First-principles data

- K2InSn2Cl7 [Imm2, no. 44]: r²SCAN + spin-orbit coupling valence spin splitting 2 meV, conduction spin splitting 30 meV
- MgIn2(BO3)2 [P-1, no. 2]: r²SCAN + spin-orbit coupling valence spin splitting 0.00 meV, valence spin splitting coefficient α 0.00 eV Å, conduction spin splitting 0.00 meV, conduction spin splitting coefficient α 0.00 eV Å
- CsRb2Cd2Cl7 [I4/mmm, no. 139]: r²SCAN + spin-orbit coupling valence spin splitting 0.00 meV, valence spin splitting coefficient α 0.00 eV Å, conduction spin splitting 0.00 meV, conduction spin splitting coefficient α 0.00 eV Å
- NaZnO [C2/m]: r²SCAN + spin-orbit coupling valence spin splitting 0.00 meV, valence spin splitting coefficient α 0.00 eV Å, conduction spin splitting 0.00 meV, conduction spin splitting coefficient α 0.00 eV Å
- LiTlS [P4/nmm, no. 129]: r²SCAN + spin-orbit coupling valence spin splitting 0.00 meV, valence spin splitting coefficient α 0.00 eV Å, conduction spin splitting 0.00 meV, conduction spin splitting coefficient α 0.00 eV Å
- KCaPSe4 [P21/m, no. 11]: r²SCAN + spin-orbit coupling valence spin splitting 0.00 meV, valence spin splitting coefficient α 0.00 eV Å, conduction spin splitting 0.00 meV, conduction spin splitting coefficient α 0.00 eV Å
- C14H10O5 [P-1]: r²SCAN + spin-orbit coupling valence spin splitting 0.00 meV, valence spin splitting coefficient α 0.00 eV Å, conduction spin splitting 0.00 meV, conduction spin splitting coefficient α 0.00 eV Å
- C3H4N3ORbS3 [P-1, no. 2]: r²SCAN + spin-orbit coupling valence spin splitting 0.00 meV, valence spin splitting coefficient α 0.00 eV Å, conduction spin splitting 0.00 meV, conduction spin splitting coefficient α 0.00 eV Å
- NaYGe2O6 [C2/c, no. 15]: r²SCAN + spin-orbit coupling valence spin splitting 0.00 meV, valence spin splitting coefficient α 0.00 eV Å, conduction spin splitting 0.00 meV, conduction spin splitting coefficient α 0.00 eV Å
- Cs3CeAc3S8 [R-3m, no. 166]: r²SCAN + spin-orbit coupling valence spin splitting 0.00 meV, valence spin splitting coefficient α 0.00 eV Å, conduction spin splitting 0.00 meV, conduction spin splitting coefficient α 0.00 eV Å
- YMgNpO6 [P-31c, no. 163]: r²SCAN + spin-orbit coupling valence spin splitting 0.00 meV, valence spin splitting coefficient α 0.00 eV Å, conduction spin splitting 0.00 meV, conduction spin splitting coefficient α 0.00 eV Å
- Ra2AuInO4 [P4/mmm, no. 123]: r²SCAN + spin-orbit coupling valence spin splitting 0.00 meV, valence spin splitting coefficient α 0.00 eV Å, conduction spin splitting 0.00 meV, conduction spin splitting coefficient α 0.00 eV Å
- TaS2BrCl [P-1, no. 2]: r²SCAN + spin-orbit coupling valence spin splitting 0.00 meV, valence spin splitting coefficient α 0.00 eV Å, conduction spin splitting 0.00 meV, conduction spin splitting coefficient α 0.00 eV Å
- GaBO3 [Pnma, no. 62]: r²SCAN + spin-orbit coupling valence spin splitting 0.00 meV, valence spin splitting coefficient α 0.00 eV Å, conduction spin splitting 0.00 meV, conduction spin splitting coefficient α 0.00 eV Å
- KCd3Cl7·4H2O [P21/m, no. 11]: r²SCAN + spin-orbit coupling valence spin splitting 0.00 meV, valence spin splitting coefficient α 0.00 eV Å, conduction spin splitting 0.00 meV, conduction spin splitting coefficient α 0.00 eV Å
- Y7ScO12 [C2/c, no. 15]: r²SCAN + spin-orbit coupling valence spin splitting 0.00 meV, valence spin splitting coefficient α 0.00 eV Å, conduction spin splitting 0.00 meV, conduction spin splitting coefficient α 0.00 eV Å
- ZnNi3O7 [R-3, no. 148]: r²SCAN + spin-orbit coupling valence spin splitting 0.00 meV, valence spin splitting coefficient α 0.00 eV Å, conduction spin splitting 0.00 meV, conduction spin splitting coefficient α 0.00 eV Å
- BaI2 [P-62m]: r²SCAN + spin-orbit coupling valence spin splitting 0.00 meV, conduction spin splitting 0.00 meV
- Sr3PbSe4 [Pmmm, no. 47]: r²SCAN + spin-orbit coupling valence spin splitting 0.00 meV, valence spin splitting coefficient α 0.00 eV Å, conduction spin splitting 0.00 meV, conduction spin splitting coefficient α 0.00 eV Å
- Cs2TiSe2S [P-1, no. 2]: r²SCAN + spin-orbit coupling valence spin splitting 0.00 meV, valence spin splitting coefficient α 0.00 eV Å, conduction spin splitting 0.00 meV, conduction spin splitting coefficient α 0.00 eV Å
- MgPtTeO6 [P-31c]: r²SCAN + spin-orbit coupling valence spin splitting 0.00 meV, valence spin splitting coefficient α 0.00 eV Å, conduction spin splitting 0.00 meV, conduction spin splitting coefficient α 0.00 eV Å
- Na2UHfN4 [P2/m, no. 10]: r²SCAN + spin-orbit coupling valence spin splitting 0.00 meV, valence spin splitting coefficient α 0.00 eV Å, conduction spin splitting 0.00 meV, conduction spin splitting coefficient α 0.00 eV Å
- Rb5Au3O2 [Pbam]: r²SCAN + spin-orbit coupling valence spin splitting 0.00 meV, valence spin splitting coefficient α 0.00 eV Å, conduction spin splitting 0.00 meV, conduction spin splitting coefficient α 0.00 eV Å
- Ba2PbUS6 [C2/m, no. 12]: r²SCAN + spin-orbit coupling valence spin splitting 0.00 meV, valence spin splitting coefficient α 0.00 eV Å, conduction spin splitting 0.00 meV, conduction spin splitting coefficient α 0.00 eV Å